Computed values

| Compound | System | Method | Remark | Free-surface segregation energy from an interstitial site in bulk Al3Sc (negative if bound) (solute on the AlN fracture surface) [eV] |
|---|---|---|---|---|
| interstitial H at the metastable form of the coincidence interface of Al3Sc(111) with N-terminated wurtzite AlN(000-1) | one solute per 1.16 nm² of interface, lattice-matched at 4:13 surface cells with a 13.9° twist, mismatch strain of 3.2% and 3.2% taken up by AlN | DFT (r2SCAN) | not checked against measurements; an idealized interface, with no sites tried inside the AlN; the clean interface may be only metastable; the conductor would break within itself first; the fracture surfaces are metastable; includes a transfer of charge that parted faces wouldn't have | -3.10 |